DFT results

## wurtzite AlAs (No. 186)
HSE06 results
computed smallest direct gap: 2.431 eV
experiment: AlAs (F-43m): smallest direct gap = 3.02 eV

## FePt6Si (P4/mmm)
MACE-MPA-0 (machine-learned potential) results
formation energy: -0.27 eV/atom